Computed values

compound & space group & case & functional & remark & dε(+2/+1)/dP, referenced to the VBM [meV/GPa] & pressure coefficient of the (+2/+1) transition level relative to the conduction band, as depth below the CBM [meV/GPa] \\
\hline
rhombohedral LaAlO3 & R-3c & Mg on the Al site adjacent to Si on the Al site, in its lowest form at each charge & HSEsol & rough, as the host's stress is far from linear; not checked against measurements & -8 & -3 \\